Simulation summary

clean W(110), surface W atom (bonded to 10 W, and to Cl and Al of the adsorbate; 0.1 Å above the adsorbate-free surface's top heavy atom) beside intact adsorbed AlMe2Cl, coverage 0.88 per nm² by r2SCAN ΔSCF on r2SCAN+rVV10 geometries (remark: its lab check passed, but had no case like this; at best metastable, as a reacted form is lower) -> core-level W 4f7/2 binding energy (from the Fermi level, calibrated to one measured line) 31.33 eV, core-level W 4f7/2 binding-energy shift (relative to the substrate's own line) -0.06 eV, initial-state part of the W 4f7/2 shift (relative to the substrate's own line) 0.10 eV, final-state (screening) part of the W 4f7/2 shift (relative to the substrate's own line) -0.16 eV